Computed values

## trigonal Mg2Hg3Zn3S8 in P3m1
PET-OMAD-S+D3(BJ) (machine-learned potential) results
V/N: 21.6 Å³/atom

## monoclinic Hg3NI3 in Pm
DFT-r2SCAN results
V/N: 31.7 Å³/atom

## monoclinic Ra2LaBiO6 in C2/m
PET-MAD-S 1.6 (machine-learned potential) results
remark: without LO-TO splitting
ω_max(Γ): 588 cm-1

## CaV2O6 in C2/m
DFT-PBEsol results
remark: doubtful
lowest zone-centre optic mode frequency (negative when imaginary): 105.8 cm-1

## KO8 in F222
DFT-r2SCAN results
calculated bandgap energy: 0.00 eV

## trigonal In5AlSb6 in P3m1
HISS results
calculated lowest direct bandgap: 0.989 eV

## rhombohedral Sn2Ge5C in R3m
PET-MAD-S 1.6 (machine-learned potential) results
modulus of rigidity (Hill average): 13.03 GPa
Hill Young's modulus EH: 35.54 GPa
stiffness matrix element C11: 93.03 GPa
stiffness matrix element C12: 29.85 GPa
stiffness matrix element C13: 22.31 GPa
stiffness matrix element C33: 64.54 GPa

## LN-type ZnTiO3, biaxial ε∥ = -1.5%, (0001) plane
DFT-PBEsol results
remark: without LO-TO splitting
ω_max(Γ): 783 cm-1

## SrCa2O3 in P-3m1
DFT-r2SCAN results
ΔEf: -3.14 eV/atom

## orthorhombic GaAl3N3Sb in Amm2
DFT-r2SCAN results
V/N: 14.1 Å³/atom

## rhombohedral MgTe in R-3m, uniaxially strained by -1% along [11-20]
r2SCAN+D4 results
E_strained − E_unstrained: 0.385 meV/atom
applied uniaxial stress (σ > 0 for tension): -0.370 GPa

## rhombohedral CaSc2ZrO6 in R-3
DFT-PBEsol results
ε(0): 16.5

## cubic Ru7Pd in Im-3m, cell parameters taken from Fe7Pd
LAK results
calculated bandgap energy: 0.00 eV

## orthorhombic HfTa3N4 in Pmmm
DFT-r2SCAN results
mass per unit volume: 14.86 g/cm3
average nearest-neighbor distance: 2.212 Å
lattice constant a: 3.112 Å
b: 4.424 Å
cell length c: 6.307 Å
average Ta-site bond length (6 nearest neighbors): 2.214 Å

## MnAu2Ga in Fm-3m, -1.2% uniaxial strain along [110]
BLYP results
total magnetic moment per atom: 0.99 μB/atom

## tetragonal CaSn2As in P4/mmm, cell parameters taken from CaSn2Sb
DFT-PBEsol results
remark: without LO-TO splitting
ω_max(Γ): 168 cm-1

## osbornite (TiN), biaxial ε∥ = -1%, (111) plane
GFN1-xTB (tight binding) results
E_strained − E_unstrained: 1.932 meV/atom
average of the two in-plane principal stresses (tension taken as positive): -4.001 GPa

## rhombohedral NbRu3Si4 in R3
DFT-r2SCAN results
mass per unit volume: 7.727 g/cm3
average nearest-neighbor distance: 2.400 Å
lattice constant a: 6.728 Å
cell length c: 8.363 Å
average Nb-site bond length (13 nearest neighbors): 2.748 Å

## triclinic Sn3SiS4Te4 in P1
DFT (LDA) results
calculated bandgap energy: 0.64 eV

## cubic MgTiCuPt in F-43m
DFT-PBEsol results
remark: without LO-TO splitting
ω_max(Γ): 309 cm-1

## tetragonal CaPdRuSi2 in I-4m2
rSCAN results
density of states within about 0.2 eV of the Fermi energy: 0.322 states/eV per atom

## normal spinel MgAl2O4, biaxial ε∥ = -1%, (110) plane
DFT-r2SCAN results
mass per unit volume: 3.635 g/cm3
average nearest-neighbor distance: 1.907 Å
shortest O–X distance (X in the first shell): 1.902 Å
largest O–ligand distance in the first coordination shell: 1.933 Å
strain perpendicular to the (110) plane: 0.637 %
measured: unstrained MgAl2O4 (Fd-3m): density 3.58 g/cm³ (293 K)

## TiNiSi4 in R-3m
PET-OMat-S (machine-learned potential) results
remark: without LO-TO splitting
ω_max(Γ): 392 cm-1

## orthorhombic Cs2AgAs in Cmcm
DFT-PBEsol results
V/N: 35.0 Å³/atom